First-principles data

[optB86b-vdW] SbBr₂F in Cm, #8: net magnetic moment μ = 0.0 Bohr magnetons per atom
[r²SCAN+rVV10] chromium oxyhydroxide in Pmn2₁, #31: net magnetic moment μ = 0.0 Bohr magnetons per atom